Computed values

crystal, symmetry, method, remark, excess enthalpy over a mechanical mixture of F-43m AlP and F-43m GaP [meV/atom]
Al3GaP4, P-43m, PBE, -, 2.218
AlGaP2, P-4m2, WC, doubtful: it includes the strain energy of another functional's geometry, 3.863